Calculated properties

In₂MnSnS₄ in I4̄2m, #121
functional: HSE06
magnetic moment: 0.00 μ_B/atom

PtNO₂F₆ in Cmmm, #65, at 2 GPa
functional: LDA
magnetic moment: 0.10 μ_B/atom

WCrSi₂C₄ in P3m1, #156, on the lattice of WMoSi2C4
functional: PBEsol
magnetic moment: 0.15 μ_B/atom

Ti2Ag3 in C2/m
functional: PBEsol
remark: doubtful: two programs disagree under PBEsol
magnetic moment: 0.41 μ_B/atom

TiAu₅ in Cmmm, #65, at 20 GPa
functional: PBEsol+SOC
magnetic moment: 0.10 μ_B/atom

Fe₆SnGe in P4/mmm, #123
functional: r²SCAN+rVV10
magnetic moment: 1.97 μ_B/atom

NiZnSi in Imma, #74, on the lattice of NiZnGa
functional: PBEsol
magnetic moment: 0.00 μ_B/atom

V2STe3 in P-3m1
functional: LDA
magnetic moment: 0.18 μ_B/atom

Ba₂Cu₂CoO₂Se₂ in I4/mmm, #139
functional: mBEEF
magnetic moment: 0.24 μ_B/atom

tau-MnAl in P4/mmm, #123, -1.6% biaxial strain in the (110) plane
functional: PBEsol
magnetic moment: 1.12 μ_B/atom

MnCoPtNi in Pmmm, #47
functional: r²SCAN+SOC
magnetic moment: 1.71 μ_B/atom

La₂Co₂SnSi in P4mm, #99
functional: r²SCAN+rVV10
magnetic moment: 0.47 μ_B/atom

Zr₂Co₂Ag in Immm, #71, -0.75% biaxial strain in the (001) plane
functional: r2SCAN
magnetic moment: 0.15 μ_B/atom

Ba₂RuInO₆ in Fm3̄m, #225, +1% biaxial strain in the (111) plane
functional: B1WC
remark: not the ground state
magnetic moment: 0.30 μ_B/atom

AgMnO₂ in C2/m, #12
functional: mBEEF
remark: not the ground state
magnetic moment: 1.00 μ_B/atom

V₂MnIr₂Ru in I4mm, #107
functional: HSE06
magnetic moment: 1.17 μ_B/atom

CoNiB in Fmmm, #69
functional: HSE06
magnetic moment: 0.57 μ_B/atom

MnRh in Pm-3m, +2.4% biaxial strain in the (110) plane, other dimensions held
functional: PBEsol
magnetic moment: 2.04 μ_B/atom

CrNi₅ in F4̄3m, #216
functional: PBEsol+SOC
remark: not the ground state
magnetic moment: 0.23 μ_B/atom

CoPtF₆ in R3̄, #148, +1.6% biaxial strain in the (10-10) plane
functional: PBEsol
magnetic moment: 0.38 μ_B/atom

FeCu₅Pt₂ in I4/mmm, #139
functional: r2SCAN
remark: not the ground state
magnetic moment: 0.47 μ_B/atom

VZn3 in Fmmm
functional: BLYP
magnetic moment: 0.56 μ_B/atom

spinel MgV₂O₄ in Fd3̄m, #227, +3% biaxial strain in the (001) plane, other dimensions held
functional: PBEsol+SOC
remark: not the ground state
magnetic moment: 0.57 μ_B/atom

Ti₆Al₂C in Fm3̄m, #225
functional: r2SCAN
magnetic moment: 0.26 μ_B/atom